Relaxed structures from a DFT study of the aqueous oxidation of the Si-Sn bond of SiH2(OH)-SnH3 (a cluster model of SiGeSn) by HO2⁻; 3 further explicit waters, multistep oxidation

They can include metastable forms and fragments. Learned potentials proposed many of the starting structures.

An intermediate (13 H, 6 O, 1 Si and 1 Sn atoms, charge -1, singlet), relaxed in B3LYP-D4 in a continuum of water:
21
pbc="F F F"
O 0.992 1.593 -1.472
Si 0.95 -0.094 -1.249
Sn 0.593 -3.03 -0.501
O 1.143 -0.191 0.464
O 1.566 1.106 1.094
O -1.433 2.764 -0.884
O -1.095 -0.793 2.062
O -0.92 1.979 1.725
H 1.575 2.063 -0.851
H -0.366 -0.324 -1.88
H 2.119 -0.582 -2.009
H -0.976 -3.643 0.08
H 0.764 -4.202 -1.834
H 1.584 -3.93 0.669
H 0.681 1.485 1.367
H -2.128 2.276 -1.351
H -0.586 2.363 -1.196
H -1.69 -1.4 1.596
H -0.297 -0.747 1.492
H -1.23 2.246 0.827
H -1.247 1.062 1.853
